* ordered Mg0.5Zn0.5S (Pmn21, orthorhombic): r²SCAN rms displacement at 298 K (S, a) 0.098 Å, rms displacement at 298 K (S, b) 0.097 Å, rms displacement at 298 K (S, c) 0.100 Å
* Lu2O2S (P-3m1, trigonal): r²SCAN rms displacement at 298 K (Lu, c) 0.063 Å, rms displacement at 298 K (Lu, perpendicular to c) 0.062 Å, rms displacement at 298 K (O, c) 0.070 Å, rms displacement at 298 K (O, perpendicular to c) 0.072 Å, rms displacement at 298 K (S, c) 0.068 Å, rms displacement at 298 K (S, perpendicular to c) 0.073 Å
* Ba3SeO6 (R-3, rhombohedral): r²SCAN rms displacement at 298 K (Ba, c) 0.104 Å, rms displacement at 298 K (Ba, perpendicular to c) 0.107 Å, rms displacement at 298 K (Se, c) 0.076 Å, rms displacement at 298 K (Se, perpendicular to c) 0.073 Å, rms displacement at 298 K (O, c) 0.143 Å, rms displacement at 298 K (O, perpendicular to c) 0.138 Å
* FeSbO4 (Cmmm, orthorhombic): r2SCAN+U rms displacement at 298 K (O, a) 0.074 Å, rms displacement at 298 K (O, b) 0.078 Å, rms displacement at 298 K (O, c) 0.063 Å